Computed values

[r²SCAN+rVV10] clean Co(0001) surface, inhibitor layer of butanethiol (bound by BuSH → C4H9S* + ½ H2), surface cell area 1.47 nm², 0.7 molecules nm⁻²: mean sulfur-cobalt bond length to the surface = 2.20 Å, mean qB of the largest adsorbed fragment of each molecule = -0.40 e, shift in the slab cell's dipole moment on inhibitor coverage, relative to the uninhibited surface (positive end towards vacuum counted as positive) = 0.59 e Å
[r²SCAN+rVV10] bare CoSi2(111), ending in a Si-Co-Si trilayer, inhibitor layer of butanethiol (bound by BuSH → C4H9S* + H*), 1.10 nm² cell, 0.9 molecules per nm²: mean sulfur-cobalt bond length to the surface = 2.31 Å, mean sulfur-silicon bond length to the surface = 2.18 Å, mean qB of the largest adsorbed fragment of each molecule = -0.52 e, shift in the slab cell's dipole moment on inhibitor coverage, relative to the uninhibited surface (positive end towards vacuum counted as positive) = 0.49 e Å